Compound & Space group & System & Method & Volume per atom [Å3/atom] \\
\hline
Al3PAs2 & P3m1 & at 1 GPa & r2SCAN+D3(BJ) & 21.6 \\
Mg$_{3}$Al$_{4}$ & No. 12 & +1% biaxial strain in the (001) plane & LDA & 18.3 \\